First-principles data

* wurtzite AlN with Si on 6.25% of the cation sites and compensating vacancies on 2.08% of the cation sites, (0001) film at -1% biaxial strain, one quasi-random Al44Si3N48 cell, single domain: r2SCAN+rVV10 (remark: not checked against measurements) elastic constant C11 416 GPa, elastic constant C12 151 GPa, elastic constant C13 105 GPa, elastic constant C33 402 GPa, elastic constant C44 115 GPa
* polar Pca2₁ Hf0.5Zr0.5O2 containing Mg on 3.12% of cation sites together with compensating O-site vacancies on 1.56% of O sites, (111) film, +2% biaxial strain, Zr16Hf15MgO63 SQS cell, single domain, axis 1 = long axis, axis 3 ∥ P (fluorite reference): PBEsol (remark: not checked against measurements) elastic constant C11 280 GPa, elastic constant C22 357 GPa, elastic constant C33 361 GPa, elastic constant C23 112 GPa, elastic constant C13 79 GPa, elastic constant C12 101 GPa
* polar Pca2₁ HfO2 containing Al on 12.5% of cation sites together with compensating O-site vacancies on 3.12% of O sites, (001) film, +2% biaxial strain, Hf28Al4O62 SQS cell, single domain, axis 1 = long axis, axis 3 ∥ P (fluorite reference): r2SCAN+rVV10 (remark: not checked against measurements; a more distorted form of the stress-free polar phase is lower) elastic constant C11 165 GPa, elastic constant C22 349 GPa, elastic constant C33 306 GPa, elastic constant C23 111 GPa, elastic constant C13 30 GPa, elastic constant C12 68 GPa
* polar orthorhombic HfO2 with Si substituting for 6.25% of the cations, (111) film, -2% biaxial strain, Hf30Si2O64 SQS cell, single domain, axis 1 = long axis, axis 3 ∥ P (fluorite reference): r2SCAN+rVV10 (remark: not checked against measurements) elastic constant C11 361 GPa, elastic constant C22 411 GPa, elastic constant C33 405 GPa, elastic constant C23 148 GPa, elastic constant C13 116 GPa, elastic constant C12 153 GPa
* wz-GaN:Be,Si with 12.5% Be and 12.5% Si as percentages of all cation sites, zero external stress, random alloy modelled by one Ga36Be6Si6N48 SQS, no domain walls: r2SCAN (remark: not checked against measurements) elastic constant C11 376 GPa, elastic constant C12 128 GPa, elastic constant C13 94 GPa, elastic constant C33 392 GPa, elastic constant C44 105 GPa
* polar orthorhombic (Pca21) HfO2 with Sr on 3.12% of the cation sites and compensating vacancies on 1.56% of the O sites, (111) film at +1% biaxial strain, one quasi-random Hf31SrO63 cell, single domain, axis 1 the long one and 3 along the polarization as counted from fluorite: r2SCAN (remark: not checked against measurements) elastic constant C11 327 GPa, elastic constant C22 381 GPa, elastic constant C33 382 GPa, elastic constant C23 119 GPa, elastic constant C13 91 GPa, elastic constant C12 121 GPa
* ZrO2:Si in the polar orthorhombic phase at 6.25% cation substitution, the dopants filling adjacent (010) cation planes in turn, cell and ions relaxed to zero stress, Zr30Si2O64 cell, single-domain state, 1 along the long axis, 3 along P measured from the fluorite phase: HSE06 (remark: not checked against measurements) elastic constant C11 278 GPa, elastic constant C22 369 GPa, elastic constant C33 375 GPa, elastic constant C23 132 GPa, elastic constant C13 85 GPa, elastic constant C12 111 GPa
* Pca2_1 ZrO2:Nb with 12.5% Nb and 3.12% charge-compensating vacancies, both on the cation sublattice, unstressed, one Zr27Nb4O64 special quasi-random structure, single-domain, long axis labelled 1, positive 3 along the polarization relative to the fluorite parent phase: HSE06 (remark: not checked against measurements) elastic constant C11 229 GPa, elastic constant C22 345 GPa, elastic constant C33 346 GPa, elastic constant C23 102 GPa, elastic constant C13 49 GPa, elastic constant C12 75 GPa
* wurtzite ZnO with Li on 8.33% of the cation sites and In on 8.33% of the cation sites, stress-free, one quasi-random Zn40Li4In4O48 cell, single domain: LDA (remark: not checked against measurements; the gap is narrow, which makes responses unsure) elastic constant C11 196 GPa, elastic constant C12 121 GPa, elastic constant C13 103 GPa, elastic constant C33 180 GPa, elastic constant C44 35 GPa
* wurtzite ZnO with Mg on 25% of the cation sites, with the dopants filling whole columns along c, stress-free, Zn36Mg12O48 cell, single domain: r2SCAN (remark: not checked against measurements) elastic constant C11 207 GPa, elastic constant C12 122 GPa, elastic constant C13 107 GPa, elastic constant C33 204 GPa, elastic constant C44 42 GPa
* polar Pca2₁ ZrO2 with cation-site Nb and anion-site N fractions of 3.12% and 1.56% respectively, unstressed, one Zr31NbO63N special quasi-random structure, single-domain, long axis labelled 1, positive 3 along the polarization relative to the fluorite parent phase: r2SCAN+rVV10 (remark: not checked against measurements) elastic constant C11 371 GPa, elastic constant C22 387 GPa, elastic constant C33 378 GPa, elastic constant C23 126 GPa, elastic constant C13 108 GPa, elastic constant C12 142 GPa
* wurtzite-type Al0.67Sc0.33N with yttrium substituted on 16.7% of the cation sites, (0001) thin film under +1% biaxial strain, one quasirandom Al24Sc16Y8N48 supercell, monodomain state: PBEsol (remark: not checked against measurements) elastic constant C11 243 GPa, elastic constant C12 147 GPa, elastic constant C13 126 GPa, elastic constant C33 135 GPa, elastic constant C44 101 GPa
* polar orthorhombic (Pca21) ZrO2 with Lu on 12.5% of the cation sites and Ta on 12.5% of the cation sites, unstressed, one Zr24Lu4Ta4O64 special quasi-random structure, single-domain, long axis labelled 1, positive 3 along the polarization relative to the fluorite parent phase: PBEsol (remark: not checked against measurements) elastic constant C11 345 GPa, elastic constant C22 366 GPa, elastic constant C33 351 GPa, elastic constant C23 122 GPa, elastic constant C13 105 GPa, elastic constant C12 137 GPa
* wurtzite AlN with Sr on 8.33% of the cation sites and Si on 8.33% of the cation sites, stress-free, one quasi-random Al40Sr4Si4N48 cell, single domain: r2SCAN+rVV10 (remark: not checked against measurements) elastic constant C11 336 GPa, elastic constant C12 128 GPa, elastic constant C13 109 GPa, elastic constant C33 339 GPa, elastic constant C44 99 GPa
* polar Pca2₁ ZrO2 containing Ba on 6.25% of cation sites together with compensating O-site vacancies on 3.12% of O sites, (111) film, +2% biaxial strain, Zr30Ba2O62 SQS cell, single domain, axis 1 = long axis, axis 3 ∥ P (fluorite reference): PBEsol (remark: not checked against measurements; the polar phase is strongly distorted) elastic constant C11 243 GPa, elastic constant C22 305 GPa, elastic constant C33 315 GPa, elastic constant C23 86 GPa, elastic constant C13 66 GPa, elastic constant C12 75 GPa
* polar Pca2₁ Hf0.5Zr0.5O2 containing Mg on 6.25% of cation sites together with compensating O-site vacancies on 3.12% of O sites, (111) film, +2% biaxial strain, Hf15Zr15Mg2O62 SQS cell, single domain, axis 1 = long axis, axis 3 ∥ P (fluorite reference): LDA (remark: not checked against measurements) elastic constant C11 317 GPa, elastic constant C22 374 GPa, elastic constant C33 378 GPa, elastic constant C23 125 GPa, elastic constant C13 98 GPa, elastic constant C12 124 GPa
* wurtzite-type GaN with dysprosium substituted on 25% of the cation sites, zero external stress, random alloy modelled by one Ga36Dy12N48 SQS, no domain walls: LDA (remark: not checked against measurements) elastic constant C11 264 GPa, elastic constant C12 134 GPa, elastic constant C13 121 GPa, elastic constant C33 253 GPa, elastic constant C44 68 GPa
* polar Pca2₁ Hf0.5Zr0.5O2 containing Ga on 6.25% of cation sites together with compensating O-site vacancies on 1.56% of O sites, (111) film, +1% biaxial strain, Hf15Zr15Ga2O63 SQS cell, single domain, axis 1 = long axis, axis 3 ∥ P (fluorite reference): r2SCAN+rVV10 (remark: not checked against measurements) elastic constant C11 313 GPa, elastic constant C22 378 GPa, elastic constant C33 388 GPa, elastic constant C23 127 GPa, elastic constant C13 93 GPa, elastic constant C12 118 GPa
* wurtzite-type GaN with indium substituted on 8.33% of the cation sites, (0001) thin film under -2% biaxial strain, one quasirandom Ga44In4N48 supercell, monodomain state: r2SCAN+rVV10 (remark: not checked against measurements) elastic constant C11 380 GPa, elastic constant C12 164 GPa, elastic constant C13 109 GPa, elastic constant C33 426 GPa, elastic constant C44 87 GPa
* wurtzite-type GaN with antimony substituted on 16.7% of the cation sites, zero external stress, random alloy modelled by one Ga40Sb8N48 SQS, no domain walls: r2SCAN+rVV10 (remark: not checked against measurements; the gap is narrow, which makes responses unsure) elastic constant C11 292 GPa, elastic constant C12 108 GPa, elastic constant C13 95 GPa, elastic constant C33 311 GPa, elastic constant C44 78 GPa
* wurtzite AlN with Lu on 33.3% of the cation sites, (0001) film at -1% biaxial strain, one quasi-random Al32Lu16N48 cell, single domain: LDA (remark: not checked against measurements) elastic constant C11 290 GPa, elastic constant C12 150 GPa, elastic constant C13 136 GPa, elastic constant C33 238 GPa, elastic constant C44 80 GPa
* wurtzite-type GaN with indium substituted on 16.7% of the cation sites, (0001) thin film under -1% biaxial strain, one quasirandom Ga40In8N48 supercell, monodomain state: LDA (remark: not checked against measurements) elastic constant C11 349 GPa, elastic constant C12 148 GPa, elastic constant C13 107 GPa, elastic constant C33 390 GPa, elastic constant C44 84 GPa
* wurtzite Al0.67Sc0.33N with 6.25% Be on the cation sublattice compensated by V_N on 2.08% of N sites, zero external stress, random alloy modelled by one Al29Sc16Be3N47 SQS, no domain walls: LDA (remark: not checked against measurements) elastic constant C11 286 GPa, elastic constant C12 146 GPa, elastic constant C13 131 GPa, elastic constant C33 180 GPa, elastic constant C44 91 GPa
* polar orthorhombic ZrO2 with Ce substituting for 12.5% of the cations, (111) film, -2% biaxial strain, Zr28Ce4O64 SQS cell, single domain, axis 1 = long axis, axis 3 ∥ P (fluorite reference): PBEsol (remark: not checked against measurements) elastic constant C11 373 GPa, elastic constant C22 382 GPa, elastic constant C33 371 GPa, elastic constant C23 142 GPa, elastic constant C13 141 GPa, elastic constant C12 164 GPa